DFT results

Calculations on the (10-10) surface of hexagonal Zn$_{3}$Ni$_{2}$PtZr$_{3}$ in P-62m, No. 189 (18.0 Å thick layer) with HISS yield a work function Φ of 3.81 eV.
With r2SCAN+D3(BJ), we obtain for neutral antisite vanadium on the niobium sublattice (site 1 of 2) in orthorhombic VWNb$_{2}$S$_{8}$ in Pmm2, No. 25 (24-atom host supercell) a near-Fermi-level density of states (DOS, window half-width ≈ 0.4 eV) of 0.315 states/eV per atom, a spin polarization P close to the Fermi level of -33.38 %, a M$_{tot}$ per cell of 4.899 Bohr magnetons and a maximum spin magnetic moment on a single atom of 1.335 Bohr magnetons.
With r2SCAN meta-GGA, we obtain for the (100) surface of Zr8Cu in I4/mmm (4.7 Å film) a work function Φ of 3.38 eV.
With HSE06 hybrid DFT, we obtain for the (110) surface of tetragonal La$_{4}$Sr in I4/mmm, No. 139 (7.8 Å thick layer) (remark: doubtful: it includes the strain energy of another functional's geometry) a surface energy of 0.63 J/m^2.
With PET-OMAD-S (machine-learned potential), we obtain for the (110) surface of cubic IrRuTaMg in F-43m, No. 216 (15.4 Å thick layer) a surface energy of 2.34 J/m^2.
Calculations on Li$_{\mathrm{Si}}$ in trigonal tantalum disilicide in P3$_{2}$12, No. 153 (1 out of 18) with DFT-LDA (remark: doubtful: it includes the strain energy of another functional's geometry) yield a substitutional energy of 1.07 eV.
Calculations on a neutral Na vacancy in NaAgF4 in I4/mcm (24-atom cell, from the pure elements) with HSE06 hybrid DFT (remark: doubtful: it includes the strain energy of another functional's geometry) yield an E$_{form}$ of 8.06 eV.
Calculations on the (110) surface of tetragonal RhMo$_{2}$V$_{3}$ in P4/mmm, No. 123 (8.6 Å thick layer) with DFT (PBEsol) yield a surface energy of 2.81 J/m^2.
Calculations on a (101)-oriented slab of Au$_{4}$YLa (approx. thickness 10 Å, Ag instead of the outermost Au) with HSE06 hybrid DFT yield a near-Fermi-level density of states (DOS, window half-width ≈ 0.2 eV) of 0.415 states/eV per atom.
Calculations on BiTeS2O in P4/nmm with DFT (PBEsol) yield a near-Fermi-level density of states (DOS, window half-width ≈ 0.4 eV) of 0.185 states/eV per atom.
With rVV10, we obtain for trigonal SnCuSb in P3m1, No. 156 a compression modulus of 26 GPa.
With HSE06 hybrid DFT, we obtain for neutral Te$_{\mathrm{Pb}}$ (site 4 of 4) in triclinic Pb$_{8}$STe$_{7}$ in P-1, No. 2 (32-atom host supercell) a mean outward relaxation of the nearest neighbours around the defect of 0.069 Å and a maximum host-atom displacement of 0.530 Å.
With r2SCAN meta-GGA, we obtain for the (11-20) surface of trigonal HgCdSSe in P3m1, No. 156 (4.2 Å thick layer) a surface energy of 0.23 J/m^2.
Calculations on monoclinic ZnNaKO$_{2}$ in C2/c, No. 15 with TASK yield a theoretical band gap of 4.04 eV.
Calculations on Zn substituting for Ge in GeSb2Te4 in R3m (1 in 4) with rVV10 yield a substitutional energy of -0.30 eV.
Calculations on Hf$_{\mathrm{Ti}}$ (13-fold site) in monoclinic IrTi$_{4}$Zr in C2/m, No. 12 (1 out of 24) with PET-MAD-S 1.6 (machine-learned potential) yield a substitutional energy of 0.33 eV.